DFT results

ordered Rb0.5K0.5CuH2 (#216) / MACE-MPA-0 (machine-learned potential) (remark: doubtful: the cell and its end members may not have kept one structure) / energy relative to the composition-weighted average of KCuH2 and RbCuH2 in their I-42d forms: 3.005 meV atom⁻¹